First-principles data

Q: What does PET-OMat-S (machine-learned potential) give for P substituting for Se in NpOSe (P4/nmm, #129) (sublattice concentration 1/8)?
A: The ΔE_sub is 1.67 eV.

Task: estimate the LDA result for Ni6AuZn5 (P2/m, #10).
Answer: N(E) within ~0.4 eV of E_F 0.445 states/eV per atom

Task: estimate the vdW-DF-cx result for LaNi2SnP (100) (P4/nmm, #129) (film thickness 4.3 Å).
Answer: calculated VBM–CBM gap 0.00 eV

Q: What does PET-OMat-S (machine-learned potential) give for Cs2FeF6 (11-20) (P-3m1, #164) (film thickness 6.1 Å)?
A: The γ_surf is 0.22 J m⁻².